First-principles data

| formula | space group | measured | functional | result |
|---|---|---|---|---|
| Cs2NbF7 | C2/c | - | r²SCAN shifted to the HSE06 gap | n (λ = 589 nm, E at 19° to c) 1.54; refractive index along the b axis at 589 nm 1.56; n(589 nm) at 61° from the a axis 1.57 |
| C14H24Cu2O22 | P-1 | - | r²SCAN+rVV10 shifted to the HSE06 gap | refractive index for 589 nm light polarised at an angle of 52° to the b-axis 1.56; n(589 nm) at 24° from the a axis 1.64; n (λ = 589 nm, E at 14° to c) 1.70 |
| Tb2GeTaN5 | Cmc21 | - | r²SCAN shifted to the HSE06 gap | a-axis refractive index at 589 nm 3.19; refractive index along the b axis at 589 nm 3.07; real part of the refractive index for E ∥ c at 589 nm 2.96 |
| PdSc2NpO8 | Cmmm | - | r²SCAN shifted to the HSE06 gap | a-axis refractive index at 589 nm 2.60; refractive index along the b axis at 589 nm 2.32; real part of the refractive index for E ∥ c at 589 nm 2.72 |
| Ag3BS3 | C2/c | - | r²SCAN shifted to the HSE06 gap | n (λ = 589 nm, E at 3° to c) 2.56; refractive index along the b axis at 589 nm 2.81; refractive index at 589 nm nearly normal to the bc plane 2.85 |
| C13H12BrF3O2 | P21 | - | r²SCAN+rVV10 shifted to the HSE06 gap | refractive index along the b axis at 589 nm 1.59; refractive index at 589 nm nearly normal to the bc plane 1.71; n (λ = 589 nm, E at 9° to c) 1.99 |
| PaOSeI | R3m | - | r²SCAN+rVV10 shifted to the HSE06 gap | ordinary index n_o at 589 nm (E ⊥ c) 3.65; real part of the refractive index for E ∥ c at 589 nm 3.74 |
| LaPd2F8 | C2/m | - | r²SCAN shifted to the HSE06 gap | refractive index at 589 nm nearly normal to the bc plane 1.80; refractive index along the b axis at 589 nm 1.82; n (λ = 589 nm, E at 7° to c) 2.16 |
| Rb2PrGdO4 | P-3m1 | - | r²SCAN shifted to the HSE06 gap | ordinary index n_o at 589 nm (E ⊥ c) 1.92; real part of the refractive index for E ∥ c at 589 nm 1.84 |
| BaFeCl4 | I4122 | - | r²SCAN+U+rVV10 shifted to the HSE06 gap | ordinary index n_o at 589 nm (E ⊥ c) 1.68; real part of the refractive index for E ∥ c at 589 nm 1.72 |
| Sr3Ge2As4 | P21/c | - | r²SCAN+rVV10 shifted to the HSE06 gap | n(589 nm) at 27° from the a axis 3.67; refractive index along the b axis at 589 nm 3.99; n (λ = 589 nm, E at 49° to c) 4.21 |
| Na2MnNpCl8 | P2/m | - | r²SCAN+U+rVV10 shifted to the HSE06 gap | n(589 nm) at 34° from the a axis 1.77; n (λ = 589 nm, E at 37° to c) 1.83; refractive index along the b axis at 589 nm 1.85 |
| Cd2MnSe3 | Cc | - | r²SCAN+rVV10 shifted to the HSE06 gap | n (λ = 589 nm, E at 8° to c) 2.75; refractive index for 589 nm light polarised at an angle of 31° to the b-axis 2.77; n(589 nm) at 32° from the a axis 2.78 |
| TlTaH2Cl8 | P-1 | - | r²SCAN+rVV10 shifted to the HSE06 gap | refractive index for 589 nm light polarised at an angle of 27° to the b-axis 1.96; n(589 nm) at 39° from the a axis 1.99; n (λ = 589 nm, E at 33° to c) 2.09 |
| umbite (K2ZrSi3O9·H2O) | - | refractive index 1.619 (umbite, single crystal, at 589 nm, greatest principal value), refractive index 1.596 (umbite, single crystal, at 589 nm, least principal value) | r²SCAN shifted to the HSE06 gap | a-axis refractive index at 589 nm 1.59; refractive index along the b axis at 589 nm 1.61; real part of the refractive index for E ∥ c at 589 nm 1.60 |
| BaZnNiF7 | P21/c | - | r²SCAN+U shifted to the HSE06 gap | refractive index along the b axis at 589 nm 1.63; n(589 nm) at 6° from the a axis 1.67; RI at 589 nm (close to the ab-plane normal) 1.79 |